According to PET-MAD-S 1.6+D3(BJ) (machine-learned potential), Li2MgCdAs2 (space group P-4m2) has an elastic constant C44 of 41.52 GPa, a Poisson's ratio (Hill average) of 0.208, a longitudinal speed of sound in a polycrystal of 4.988 km/s, a transverse speed of sound in a polycrystal of 3.028 km/s and an elastic Debye temperature of 369.9 K. At the SCAN+rVV10 level, CaCd2ZnSe4 (space group R3m) shows an energy of formation of -0.96 eV per atom. According to PBEsol, Mg5CdO6 (space group P-6m2) has a calculated band gap of 1.74 eV. At the PBEsol level, VAu (space group P4/nmm) shows a bulk modulus of 193 GPa. At the PBEsol level, antiperovskite Sr3PbO (-1% biaxial strain parallel to (110)) shows a calculated band gap of 0.00 eV. According to r²SCAN, LiBa2NbO6 (space group Fm-3m) has a volume of 13.9 Å³ per atom. At the r2SCAN-L level, CaHg2Cd2S5 (space group Imm2) shows a hole mass (harmonic mean over directions) of 1.004 m_e. At the WC level, Sb2AlAs3 (space group P-3m1) shows a volume of 22.1 Å³ per atom. According to HSE06, Cu6MgAl (space group Fm-3m) (fixed Pt6MgAl cell) has a density of states within about 0.2 eV of the Fermi level of 0.258 states/eV per atom. According to r²SCAN, Ga2Al2PAs3 (space group Pmm2) has a lowest optical phonon at the zone centre (negative if imaginary) of 81.42 cm⁻¹, a mean lattice thermal conductivity at 300 K of 34.23 W/(m K) and a mean lattice thermal conductivity at 300 K with a single isotope of each element of 34.88 W/(m K). According to PBEsol, IrIn2 (space group C2/m) has a bulk modulus of 110 GPa. According to HSE06, AgCuAl4 (space group P4/mcc) (remark: without LO-TO splitting) has a top optical phonon of 299 cm⁻¹. According to PET-OMAD-S (machine-learned potential), V4C (space group I41/amd) has an energy of formation of -0.26 eV per atom. According to BEEF-vdW, In3GaN3Sb (space group Pm) has a density of states within about 0.2 eV of the Fermi level of 0.190 states/eV per atom. At the rVV10 level, ZrPt3S4Se4 (space group P3m1) shows a mean electron mass of 0.47 electron masses. According to HSE12, NaGaAs (space group C2/m) (at 6 GPa) has a calculated smallest direct gap of 1.672 eV. According to r²SCAN, Pb3Ge4 (space group R-3m) has an energy of formation of 0.20 eV per atom. According to PBEsol, Zn5S3Se2 (space group I-4m2) (remark: without LO-TO splitting) has a top optical phonon of 321 cm⁻¹. At the PBEsol level, NbCoPd (space group Imm2) shows a density of 10.12 g/cm³, a mean distance to the nearest neighbour of 2.571 Å, a mean distance from Pd to its 12 nearest neighbours of 2.770 Å and a mean distance from Co to its 12 nearest neighbours of 2.732 Å. According to HSE06, TiMoGeC3 (space group P3m1) has a density of states within about 0.4 eV of the Fermi level of 0.109 states/eV per atom. Measurements on Cd2InSbO6 (rhombohedral Mg3TeO6 type, R-3) find a density of 7.01 g/cm³ (X-ray density). According to r²SCAN, Cd2InSbO6 (space group R3) has a density of 7.392 g/cm³, a mean distance to the nearest neighbour of 2.052 Å, a lattice constant a of 5.547 Å, a lattice constant c of 14.10 Å and a mean distance from the Cd site to its 6 nearest neighbours of 2.363 Å. At the HSE06 level, BaCo2F6 (space group P-31m) (under uniaxial strain of +1.6% in the [11-20] direction) shows a volume of 15.9 Å³ per atom. According to LDA, Zn2Ga (space group P-3m1) has an energy of formation of 0.04 eV per atom. Experiment gives HgF2 (Fm-3m) a formation enthalpy of -1.4 eV/atom (298 K). At the HSE06 level, HgF2 (space group P3m1) (remark: doubtful: it includes the strain energy of another functional's geometry) shows an energy of formation of -1.41 eV per atom.